interstitial H near the interface of nitrided SiO2 on 4H-SiC(11-20), 3.8 Å into the 4H-SiC from interface 2, bonded to 1 C + 1 Si at charge +1, bonded to 3 Si at charge -1 by DFT-r2SCAN (remark: one site in one model; the same calculation in HSE06 missed its lab check) => thermodynamic transition level ε(+1/-1) relative to the 4H-SiC valence band maximum 1.40 eV